Calculated properties

* Au2Ag12In5(100) slab in No. 12, 13.1 Å film: DFT (PBEsol) average distance from each atom to its closest neighbor 2.801 angstrom, distance between the top and bottom atomic planes of the slab 12.81 angstrom, shortest interatomic contact 2.691 angstrom
* InMnGaF6(11-20) slab in No. 149, 5.4 Å film: hybrid DFT (HSE06) average distance from each atom to its closest neighbor 1.916 angstrom, distance between the top and bottom atomic planes of the slab 6.025 angstrom, shortest interatomic contact 1.805 angstrom
* Au5Ag2 in C2/c, (001) surface, 14.9 Å film: DFT (r2SCAN) average distance from each atom to its closest neighbor 2.830 angstrom, distance between the top and bottom atomic planes of the slab 14.05 angstrom, shortest interatomic contact 2.758 angstrom
* Sc3Ga, thin film exposing the (10-10) face, about 11 Å thick, with Mg for the outermost Sc: DFT (PBEsol) average distance from each atom to its closest neighbor 2.963 angstrom, distance between the outermost atomic planes 9.153 angstrom, distance from a substituent to the closest unsubstituted atom of the slab 3.000 angstrom